| Formula | Space group | Case | Method | Result |
|---|---|---|---|---|
| (001) BaCINO surface | Pnma | 11.8 Å thin film | DFT-r2SCAN | surface formation energy 0.33 J m⁻² |
| AgI4KLi2 | Aem2 | - | DFT-PBEsol | VRH shear modulus G 1.87 GPa; VRH Young's modulus 5.35 GPa; highest zone-center phonon frequency of the computed cell 313.4 cm^-1; Poisson's ratio (Hill) 0.434; polycrystalline longitudinal sound velocity 2.071 km s⁻¹; polycrystalline transverse sound velocity 0.707 km s⁻¹ |